ordered Mg0.25Cd0.75Se in P-43m, no. 215, start: HSE06 by G0W0@HSE06 → lowest direct HSE06+G0W0 bandgap 2.53 eV, excess of the smallest direct quasiparticle bandgap over the fundamental one in one-shot GW from HSE06 0.00 eV
BaB2C2 in I4/mcm, no. 140, start: HSE06 by G0W0@HSE06 → lowest direct HSE06+G0W0 bandgap 1.19 eV, excess of the smallest direct quasiparticle bandgap over the fundamental one in one-shot GW from HSE06 0.51 eV